Calculated properties

binary-encounter-Bethe (BEB) theory on G0W0 levels//ωB97X-D3(BJ) gives gaseous SiCl3(OSiMe3) (name: trichloro(trimethylsiloxy)silane) (remark: this method missed its lab check) a maximum of the total ionization cross section σ_ion(E) for electron collisions of 26.4 Å².
harmonic transition-state theory on r²SCAN+rVV10//rev-vdW-DF2 gives CH2NH2* → CHNH2* + H* on Pt(111) (remark: the same calculation in rev-vdW-DF2 missed its lab check on barriers) a log10 of the forward rate coefficient in s⁻¹ at 200 °C of 6.3, a log10 of the forward rate coefficient in s⁻¹ at 300 °C of 7.4, a log10 of the forward rate coefficient in s⁻¹ at 400 °C of 8.2 and a log₁₀(k_−1/s⁻¹), reverse step, per site with θ = 1 for each reacting adsorbate, T = 300 °C of 5.3.